| Compound | Case | Theory | Remark | Result |
|---|---|---|---|---|
| otherwise clean Si(001)-2×1, with one Sn atom in the nearest like top site that isn't bonded to the site | reaction H* + H* → H2(g) (recombinative desorption) at neighbouring atoms of two dimers in one row (Si-H and Si-H), 2.36 nm² cell | RPBE//r²SCAN+rVV10 | not checked against measurements; a bare dimer is flat rather than buckled in some state | energy of reaction to the separated products 1.31 eV; pre-desorption reaction energy (to adsorbed products) 1.91 eV |
| the reaction IrH(CO)3* + H* → Ir(CO)3* + H2* on Ir(111) | - | RPBE//rev-vdW-DF2 | this method puts whole depositions too far uphill | energy of reaction with all species adsorbed separately 0.63 eV |